DFT results

We ran r²SCAN on r²SCAN+rVV10 geometries on a surface Hf atom (bonded to 6 O, and to O of the adsorbate; 1.6 Å below the adsorbate-free surface's top heavy atom) beside reacted acetylacetone (enol) (split into C5H7O2 (on Hf) and H (on N)) on aminated monoclinic HfO2(001), with 3.8 bridging NH2 and 3.8 bridging OH per nm² (coverage 0.95 per nm²) (remark: the surface is metastable, as it has a lower form; other products may be lower) and found that its Bader charge of Hf (ground state) is 2.64 e and its Bader charge of Hf (with the core hole, counting its charge) is 2.78 e. When the reaction Si-CH3 + H2 → Si-H + CH4 of one molecule with one Si-CH3 bond in Si₂₇C₁₈O₄₅H₅₄ supercell representing low-k OSG (SiCOH) with 2 terminal methyls per 3 Si (at one 1.84 Å bond picked as typical, with the attacked Si bonded to 3 O and 1 C, and the leaving C to 3 H and 1 Si at angles of 110°, 110° and 111° to the bond, at the transition state) is calculated with r²SCAN+rVV10 (remark: the glass is a bond-switching model; other bonds change too), the Bader charge of the attacked Si is 3.18 e, the Bader charge of the leaving C is -0.57 e, the Bader charge of the molecule's attacking H is -0.51 e and the Bader charge of the transferred H is 0.11 e. We ran ωB97X-D3(BJ) on gaseous SiFBr3⁻ (doublet, anion of: tribromofluorosilane) and found that its Si-F distance is 1.619 Å, its shortest Si-Br distance (center to ligand) is 2.287 Å, its longest Si-Br distance (center to ligand) is 2.427 Å, its smallest Br-Si-Br angle is 101 degrees, its largest Br-Si-Br angle is 153 degrees and its smallest Br-Si-F angle is 95 degrees. When a hydroxyl's O at interstitial H (charge +1) in a-InGaZnO₄ (cooling rate 3 K/ps) is calculated with r²SCAN with half a core hole (remark: such values missed their lab check; a learned potential made the glass; most sites include a lasting rearrangement of the glass), the onset of the O K-edge absorption (where the cross-section reaches 0.25 Mb, with 1 eV broadening, calibrated to ZnO's measured peak, mean over 15 sites) is 533.41 eV, the onset of the O K-edge absorption (where the cross-section reaches 0.25 Mb, with 1 eV broadening, calibrated to ZnO's measured peak, lowest of 15 sites) is 532.64 eV, the onset of the O K-edge absorption (where the cross-section reaches 0.25 Mb, with 1 eV broadening, calibrated to ZnO's measured peak, highest of 15 sites) is 534.13 eV, the scatter (1σ) of the onset of the O K-edge absorption (over 15 sites) is 0.40 eV, the centroid of the O K-edge absorption (over 528 to 548 eV, with 1 eV broadening, calibrated to ZnO's measured peak, mean over 15 sites) is 540.04 eV and the centroid of the O K-edge absorption (over 528 to 548 eV, with 1 eV broadening, calibrated to ZnO's measured peak, lowest of 15 sites) is 539.64 eV.